DFT results

WC predicts that the AgF8La2 (0 1 0) surface in C2/m (film thickness 5.6 Å) (remark: doubtful: it includes the strain energy of another functional's geometry) has a surface energy of 0.50 J/m². HISS predicts that alpha-AgO3V has a theoretical band gap of 3.66 eV. BLYP predicts that Zr2RuRh in Amm2 has a theoretical band gap of 0.00 eV. TM gives Br2H2O2PbSr in Cm a hole mass (harmonic mean over directions) of 1.793 m_e. DFT-HSE06 gives the inverse Heusler Fe2GaNi (1 1 0) surface (film thickness 6.0 Å) (remark: doubtful) a spin polarisation near the Fermi level of -10.55 %. mBEEF predicts that In on the Ti site in CaF6Ti in R-3 (1 of 4 replaced) (remark: doubtful) has a net spin moment of the cell of 1 μB. LDA+U predicts that CuLuO3 in R-3c has a density of states within about 0.4 eV of the Fermi level of 0.262 states/eV per atom. DFT-PBEsol predicts that AsBi3Nb4Sc4 in Amm2 has a density of states within about 0.4 eV of the Fermi level of 0.718 states/eV per atom and an energy of mixing from ScNbBi and ScNbAs in the I4/mmm structure of 33.40 meV/atom. MGGAC gives the (11-20) surface of AgTlO2 in R-3m (3.4 Å film) an electron affinity of 4.65 eV. mBEEF gives Sc6IrO12 in R-3 a net magnetic moment of 0.16 μB per atom. AM05 predicts that F10Ga2GePb in C2 (remark: doubtful: it includes the strain energy of another functional's geometry) has an energy of mixing from PbGaF5 and GeGaF5 in the C2/c structure of 13.22 meV/atom. DFT-r2SCAN gives the (100) surface of Ba2HfS2Se2 in I4/mmm (9.8 Å film) a theoretical band gap of 1.55 eV. DFT-HSE06 gives N on the S site (4-fold site) in MnS4Sc2 in C2/m (1 of 16 replaced) a theoretical widest gap near the Fermi level of 1.148 eV, a theoretical gap between filled and empty levels of 0.631 eV, a net spin moment of the cell of 1 μB and a largest spin moment on one atom of 4.493 μB. DFT-HSE06 predicts that W on the Mn site in CrMnTiV in P4mm (1 of 8 replaced) (remark: doubtful: this method may have relaxed the cell to another structure than the given one) has a density of states within about 0.4 eV of the Fermi level of 0.768 states/eV per atom. DFT-r2SCAN predicts that the Sn4Zn (0 0 1) surface in Ccce (film thickness 9.8 Å) has a mean distance to the nearest neighbour of 2.772 Å, a distance between the film's outermost nuclei of 8.693 Å and a shortest distance between two atoms of 2.678 Å. PET-OMat-S (machine-learned potential) predicts that Au substituting for Se (site 2 of 2) in GaSe in P-6m2 (1 in 16) (remark: doubtful: it includes the strain energy of another functional's geometry) has a substitution energy of 2.08 eV. TASK gives a 2D sheet of NbPtS2Se2 in Pm (thickness 1 layer) a theoretical band gap of 0.00 eV. DFT-HSE06 gives Pd on the Rh site in Mg2RhSn in P63/mmc (1 of 8 replaced) a substitution energy of -0.11 eV. DFT-r2SCAN gives O3PbSn in R-3 a lattice constant a of 5.431 Å, a lattice constant c of 20.45 Å, a density of 7.131 g/cm³, a mean distance to the nearest neighbour of 2.107 Å and a shortest distance between two atoms of 2.068 Å. In the lab, O3PbSn (phase not stated) shows a density of 8.1 g/cm³. BEEF-vdW predicts that S on the Bi site (8-fold site) in Bi2O6Ru in C2/m (1 of 8 replaced) (remark: doubtful: it includes the strain energy of another functional's geometry) has a substitution energy of 1.10 eV. DFT-r2SCAN gives Ge substituting for As in Ba4As in Pm-3m (25% Ge) (remark: doubtful) a density of states within about 0.4 eV of the Fermi level of 1.002 states/eV per atom. DFT (LDA) gives the (111) surface of Ti6Sn2O in Fm-3m (9.5 Å film) (remark: doubtful: it includes the strain energy of another functional's geometry) a surface energy of 1.97 J/m². DFT-PBEsol gives a neutral Mg-on-Ba antisite in BaMgSi in Pnma (24-atom cell, chemical potentials of the pure elements) a formation energy of 1.23 eV. r2SCAN+rVV10 predicts that the Cl6Cs2MnTl (1 1 0) surface in Fm-3m (film thickness 7.5 Å) has an electron affinity of 5.56 eV. DFT-HSE06 gives the (11-20) surface of Hf3O in P6322 (13.8 Å film) a density of states within about 0.2 eV of the Fermi level of 0.462 states/eV per atom. TM gives a neutral Se interstitial in ZrTiSi2Se2 in P4mm (48-atom cell, from the pure elements) (remark: doubtful: it includes the strain energy of another functional's geometry) a formation energy of 4.28 eV. DFT-r2SCAN predicts that a neutral Se interstitial in Pb8S5Se3 in Pmm2 (32-atom cell) has a theoretical widest gap near the Fermi level of 0.593 eV and a theoretical gap between filled and empty levels of 0.593 eV. DFT-r2SCAN gives the neutral Nb vacancy (4-fold site) in MgNb2O8Ti in C2 (calculated in a cell of 24 atoms) a mean outward shift of the defect site's first shell of neighbours of 0.422 Å and a largest shift of a host atom of 0.575 Å. SOGGA predicts that the CoRh4 (0 0 1) surface in C2/m (film thickness 16.8 Å) has a density of states within about 0.2 eV of the Fermi level of 1.595 states/eV per atom, a spin polarisation near the Fermi level of -8.34 % and a largest spin moment on one atom of 1.743 μB. DFT-r2SCAN predicts that Sb on the Ni site in CrB-type BNi (1 of 12 replaced) has a density of states within about 0.4 eV of the Fermi level of 0.433 states/eV per atom. DFT-r2SCAN predicts that the AuI3Na (1 0 0) surface in C2/m (film thickness 11.0 Å) has a surface energy of 0.07 J/m². r2SCAN+SOC predicts that the B2Mo2V (1 0 1) surface in P4/mbm (film thickness 6.9 Å) has a density of states within about 0.2 eV of the Fermi level of 0.549 states/eV per atom.